DFT results

Nb2V3Fe (space group R-3m); r2SCAN meta-GGA; volume per atom 14.5 Å³/atom